heterostructure of SiO2 on 4H-SiC with (1-100) substrate orientation, model's 5 C atoms bonded to three Si and one O in the 4H-SiC in a stack | PBEsol on HSE06 geometries (remark: atoms' shifts narrowly missed their lab check; one small model of the interface) | mean initial-state C 1s binding-energy shift (relative to the mean line inside the 4H-SiC) 1.21 eV | lowest initial-state C 1s binding-energy shift (relative to the mean line inside the 4H-SiC) 1.04 eV | highest initial-state C 1s binding-energy shift (relative to the mean line inside the 4H-SiC) 1.49 eV
heterostructure of Al2O3 on 4H-SiC with (0001) substrate orientation, model's 7 C atoms bonded to three Si and one Al in the 4H-SiC in a stack | PBEsol on HSE06 geometries (remark: atoms' shifts narrowly missed their lab check; one small model of the interface) | mean initial-state C 1s binding-energy shift (relative to the mean line inside the 4H-SiC) -0.04 eV | lowest initial-state C 1s binding-energy shift (relative to the mean line inside the 4H-SiC) -0.25 eV | highest initial-state C 1s binding-energy shift (relative to the mean line inside the 4H-SiC) 0.11 eV
m-phase HfO2(001) contacted on both sides by Ti3AlC(001), model's 16 C atoms bonded to six Ti in the electrode in a stack | PBEsol on r²SCAN geometries (remark: atoms' shifts narrowly missed their lab check; one small model of the interface; the stack's own moments are left out) | mean initial-state C 1s binding-energy shift (relative to the mean line inside the electrode) 0.00 eV | lowest initial-state C 1s binding-energy shift (relative to the mean line inside the electrode) -0.07 eV | highest initial-state C 1s binding-energy shift (relative to the mean line inside the electrode) 0.09 eV